Ca₅Bi₂Mg₂TeI₆ (space group P3m1, No. 156) / HSE06 hybrid DFT / theoretical E_g^dir: 2.20 eV / theoretical electronic band gap E_g with SOC included: 1.29 eV / density: 4.07 g/cm³ / energy relative to competing phases: 10 meV atom⁻¹
Cu₄GeS₄ (space group P2₁/c, No. 14) / r2SCAN meta-GGA / density: 4.83 g/cm³ / energy relative to competing phases: 55 meV atom⁻¹ / E_coh: 3.80 eV/atom [expt.: density 4.789 g/cm³ (single crystal, calculated from X-ray cell)]
Re₃B₄ (space group P3̄m1, No. 164), (101̄0) surface / r2SCAN meta-GGA / surface formation energy: 3.46 J m-2
simple hexagonal Sn / r2SCAN+rVV10 / Wulff-shape surface energy Σγ_hkl A_hkl/ΣA_hkl: 0.60 J m-2 / Wulff area fraction of the main facet family: 30 % / flatness of the equilibrium crystal shape: 1 / particle elongation (Gibbs–Wulff construction): 1.29 / degree of sphericity of the equilibrium crystal habit: 0.96 / formation energy E_f of 5 nm NPs: 0.206 eV/atom [expt.: Sn (I41/amd): mean surface energy 0.685 J/m² (in Sn vapour, wire stretching)]
InSn2Te2I (space group Cmcm) / r2SCAN+rVV10 / shear modulus: 13 GPa / tensile modulus: 33 GPa
V5O8(PO4)3 (space group P-4) / HSE06 hybrid DFT / theoretical E_g^dir: 3.36 eV / density: 3.00 g/cm³ / energy relative to competing phases: 8 meV atom⁻¹
Sc₃Mo₂Tl₂B₈ (space group P6̄m2, No. 187) / r2SCAN meta-GGA / shear modulus: 91 GPa / tensile modulus: 230 GPa
Sc3Ti5N8 (space group R-3m) / r2SCAN meta-GGA / K_0: 264 GPa
In₆Se₇ (space group P2₁/m, No. 11) / r2SCAN+rVV10 / shear modulus: 21 GPa / tensile modulus: 55 GPa
ordered Ga₀.₂Al₀.₈As₀.₅P₀.₅ (space group P1, No. 1) / HSE06 hybrid DFT / theoretical E_g^dir: 2.59 eV / density: 3.39 g/cm³ / energy relative to competing phases: 18 meV atom⁻¹
MgZrCu₄ (space group F4̄3m, No. 216) / DFT-LDA / density: 7.53 g/cm³ / electronic density of states at the Fermi level N(E_F): 0.37 per eV per atom
GdIn₁₇As₆Se₃₆ (space group P1, No. 1) / r2SCAN+rVV10 / density: 5.74 g/cm³ / energy relative to competing phases: 28 meV atom⁻¹
CuNO₃ (space group R3̄c, No. 167) / r2SCAN+U+rVV10 / total magnetic moment per atom: 0.00 μB per atom
CsPd₆Te₂ (space group P4/mmm, No. 123) / r2SCAN meta-GGA / ΔE_f: -0.35 eV/atom
Mg5RhPd5Bi (space group Pmmm) / r2SCAN meta-GGA / total magnetic moment per atom: 0.00 μB per atom
Ta₁₁TcGe₂₄ (space group Pmmm, No. 47) / r2SCAN meta-GGA / atomic volume: 15.9 Å³/atom